| Crystal | System | Functional | Remark | Energy of the transition state less that on the clean surface, both relative to the gas [eV] |
|---|---|---|---|---|
| acetylacetonate complex Rh(acac)(CO)2* splitting into Rh(acac)(CO)* and CO* on Rh(111) precovered to 15.9 Zn per nm² | 1.57 nm² cell, acac: acetylacetonate | r2SCAN+rVV10//rev-vdW-DF2 | the same calculation in rev-vdW-DF2 missed its lab check on clean surfaces' barriers; the slab's lower magnetic state isn't used; it binds differently on the clean surface | 3.20 |
| the reaction SiHCl3* → SiHCl2* + Cl* on Si-terminated C54-TiSi2(111) precovered with 3.9 (Cp) per nm² | 1.82 nm² cell | optB88-vdW//rev-vdW-DF2 | the same calculation in rev-vdW-DF2 missed its lab check on clean surfaces' barriers; the layer has a lower arrangement that the search missed; the clean surface's cell may differ in width | 1.22 |
| reaction Ru(C6H6)(chd)* + O* → Ru(cyclo[CCHCHCHCHCH])(chd)* + OH* on Ru(10-15) precovered with 5.9 O per nm² | 1.69 nm² cell, chd: 1,3-cyclohexadiene | r2SCAN+rVV10//rev-vdW-DF2 | the same calculation in rev-vdW-DF2 missed its lab check on clean surfaces' barriers; the layer rearranges into a higher form than its reference, and a lower one may exist; the search may have missed a lower arrangement of the layer; the clean surface's cell may differ in width | 1.83 |
| reaction Mo(C6H6)(CO)3* → Mo(cyclo[CCHCHCHCHCH])(CO)3* + H* on Mo(110) precovered with 9.1 CO per nm² | 1.75 nm² of surface per periodic cell | RPBE//rev-vdW-DF2 | the barrier may be too high, as the path starts above the reactants' lowest state; it binds differently on the clean surface | 3.53 |